Calculated properties

PBEsol run on As₂CCa₃Hf (space group P6̄m2) finished: crystal density = 4.662 g/cm3, average nearest-neighbor distance = 2.601 Å, lattice parameter a = 4.108 Å, unit-cell edge length c = 11.22 Å, avg. NN distance at the Hf site (3 neighbors) = 2.372 Å
LDA run on ordered PbHf₀.₅Zr₀.₅O₃ (space group P4/mmm) (remark: doubtful) finished: electron effective mass m* = 0.27 m₀